Task: estimate the r²SCAN result for a TiZrPb₂O₆(100) slab [No. 107] (terminated by 2 O over Pb₂ZrTiO₂, from the bulk band edges).
Answer: ionisation energy 4.90 eV

Task: estimate the r2SCAN+rVV10 result for the (101) surface of CdBeTe2 [I-42d] (ending in half a plane of Te over Cd).
Answer: lowest empty surface level below the bottom of the conduction band 0.10 eV and azimuthally averaged tensile surface stress 0.2 N/m

Task: estimate the r2SCAN+rVV10 result for the (010) surface of CuSn2Sb3 [Cc] (ending in Sn over Sb).
Answer: azimuthally averaged tensile surface stress 1.5 N/m

Q: What does r2SCAN+rVV10 give for an Yb₃CeS₆(103̄) slab [No. 11] (terminated by S over 2 S)?
A: The vacuum work function is 5.91 eV.

Q: What does r²SCAN give for magnesium hopping between interstitial positions in ordered zinc-blende GaInAs₂ (q=+2)?
A: The barrier to migration along the (0 0 1) plane is 0.87 eV and the activation barrier for 3D migration (upper bound) is 0.94 eV.

Task: estimate the r²SCAN result for a self-trapped electron in Zn2BeO3 [Imm2] (remark: no self-trapped carrier was found).
Answer: stabilisation energy of the self-trapped state 0.00 eV

Task: estimate the r²SCAN result for a Ru₃Sr₂O₁₀(001) slab [No. 2] (terminated by half a layer of O over half a layer of Ru, half a layer of O and Sr, from the bulk band edges).
Answer: CBM depth below vacuum 4.99 eV

Task: estimate the r²SCAN result for Ca migration by the interstitial mechanism in Cu2O [Pn-3m] (cuprite, charge +2).
Answer: three-dimensional migration energy 0.15 eV

Q: What does r2SCAN+rVV10 with HSE06 band edges give for substitutional silicon on the aluminum site (Si_Al) in AlInSb₂ [No. 115] (in the growth that favours it most)?
A: The defect formation energy E^f for a mid-gap Fermi level is 0.93 eV.

Task: estimate the HSE result for a NiMg₄O₅(101) slab [No. 12] (terminated by NiMg4O5 over NiMg4O5, from the bulk band edges).
Answer: CBM depth below vacuum 0.32 eV

Q: What does r2SCAN+U give for a NiKCl₃(112̄0) slab [No. 185] (terminated by KCl over 2 Cl)?
A: The outward relaxation of surface Cl atoms relative to the slab center is 0.01 angstrom and the outward relaxation of surface K atoms relative to the slab center is -0.39 angstrom.

Task: estimate the r²SCAN result for the (011) surface of CaSi2O5 [P-1] (ending in Si over O, from the bulk band edges).
Answer: ionisation energy 6.93 eV

Task: estimate the r²SCAN result for a neutral missing oxygen atom (v_O) in Cu₂Ag₂O₃ [No. 141] (site 8e at 0 0.25 0.14, O-rich).
Answer: formation enthalpy 1.91 eV

Task: estimate the r2SCAN+rVV10 result for PbAcO2Br [I4mm].
Answer: single-layer strain on separation from the parent crystal -0.8 %, bulk interlayer spacing 6.46 angstrom and shortest interatomic distance between layers 3.75 angstrom

Task: estimate the r²SCAN result for a ZrCuSiAs-type MnLaAsO(102) slab [No. 129] (terminated by MnO over As).
Answer: outward relaxation of surface O atoms relative to the slab center -0.10 angstrom and outward relaxation of surface Mn atoms relative to the slab center -0.18 angstrom

Q: What does HSE give for substitutional carbon on the bismuth site (C_Bi) in Bi₂Mg₂Ba [No. 164]?
A: The (0/−) CTL above the VBM is 0.02 eV and the (0/−) CTL below the CBM is 1.10 eV.

Q: What does DD-RSH-CAM give for N vacancy in GaAl2N3 [Cm] (site 2a at 0.85 0 0.82) (remark: further charges may be stable)?
A: The (3+/+) CTL above the VBM is 1.15 eV, the (3+/+) CTL below the CBM is 4.27 eV, the (+/0) CTL above the VBM is 4.23 eV, the (+/0) CTL below the CBM is 1.18 eV, the (0/−) CTL above the VBM is 4.53 eV and the (0/−) CTL below the CBM is 0.88 eV.

Q: What does r²SCAN give for a MoO₃(110) slab [No. 33] (terminated by half a layer of O over half a layer of O and Mo₂O₃)?
A: The outward relaxation of surface O atoms relative to the slab center is 0.18 angstrom.

Q: What does r2SCAN+rVV10 with HSE06 band edges give for substitutional zirconium on the yttrium site (Zr_Y) in ZnY₂Se₄ [No. 227] (in the growth that favours it most) (remark: Its formation energy is below zero at every Fermi level, so either the crystal takes up this defect in bulk, or a competing phase that would limit it isn't listed)?
A: The defect formation energy E^f for a mid-gap Fermi level is -0.77 eV.

Q: What does r2SCAN+U give for the (20-1) surface of LiCeP4O12 [C2/c] (ending in O over O and P)?
A: The lowest empty surface level below the bottom of the conduction band is 0.33 eV and the azimuthally averaged tensile surface stress is 0.2 N/m.

Q: What does r²SCAN give for substitutional beryllium on the aluminum site complexed with substitutional beryllium on the aluminum site (Be_Al–Be_Al) in AlN?
A: The (−/2−) CTL above the VBM is 1.37 eV.

Q: What does HSE give for a CaKBr₃(010) slab [No. 62] (terminated by half a layer of KBr over Br, from the bulk band edges)?
A: The ionisation energy is 7.30 eV.

Q: What does r²SCAN give for a missing nitrogen atom complexed with substitutional silicon on the gallium site (v_N–Si_Ga) in GaN?
A: The (2+/+) CTL above the VBM is 1.67 eV and the (+/0) CTL above the VBM is 2.24 eV.

Q: What does HSE give for a NiZnSrF₆(101̄2) slab [No. 163] (terminated by 2 F over 2 F and ZnNi, from the bulk band edges)?
A: The CBM depth below vacuum is 2.04 eV.